| Crystal | Symmetry | System | Theory | Outward shift δz of outer O atoms with respect to mid-slab [Å] |
|---|---|---|---|---|
| Bi1 In1 O4 (111) surface | P2/c | outermost layer O, subsurface O | DFT-r2SCAN | 1.29 |